DFT results

crystal  space group  case  functional  remark  result
GdLa2O3  P-3m1  -  DFT (PBEsol)  -  transverse speed of sound in a polycrystal 3.011 km/s; elastic Debye temperature 398.5 K
SrRh2SiAs  I4mm, #107  (100) surface plane, film thickness 6.2 Å  HSE06 hybrid DFT  -  theoretical band gap 0.00 eV
KFeCr2O8  C2/m  neutral Fe-on-Cr antisite, 36-atom cell  HISS  not the ground state  theoretical widest gap near the Fermi level 3.431 eV; theoretical gap between filled and empty levels 3.431 eV; net spin moment of the cell 17 μB; largest spin moment on one atom 4.218 μB
Mg4GaSn3  P4/mmm, #123  neutral V_Sn (site 2 of 2), 32-atom simulation cell, with respect to the elemental phases  HSE06 hybrid DFT  doubtful: it includes the strain energy of another functional's geometry  defect formation energy 0.24 eV
Sr2CoAuN  P4/mmm, #123  Ag_Au, on 1 of 6 sublattice sites  r2SCAN meta-GGA  -  lattice constant a 5.403 Å; lattice constant c 3.526 Å; mean distance from the doped site to its 14 nearest neighbours 3.446 Å; change in volume per atom 0.237 %
CdHgZn3Te5  R3m  As substituting for Te (site 1 of 5), 1 in 20  MS0  -  theoretical widest gap near the Fermi level 0.594 eV; theoretical gap between filled and empty levels 0.000 eV
GeSi7  R3m, #160  neutral V_Ge (site 1 of 2), in the germanium-rich limit, using a cell of 48 atoms  DFT (PBEsol)  -  defect formation energy 3.10 eV
In3NP2  I-4m2, #119  Ga_In (next to 2 N and 2 P), on 1 of 15 sublattice sites  r2SCAN meta-GGA  -  theoretical gap between filled and empty levels 0.000 eV